Simulation summary

We ran r2SCAN on Zn(IO3)2 (zinc iodate) [P2_1] and found that its electron density of states mass is 2.1 m_e, its effective density of conduction states at 300 K is 7.9e+19 per cm³, its distance to the next conduction band is 0.20 eV, its hole mass is 4.2 m_e, its hole density of states mass is 8.7 m_e and its effective density of valence states at 300 K is 6.4e+20 per cm³.

We ran r2SCAN on Rb3BaMg2F9 [P-3m1] and found that its electron mass (in the ab plane) is 0.59 m_e and its electron mass (along c) is 0.66 m_e.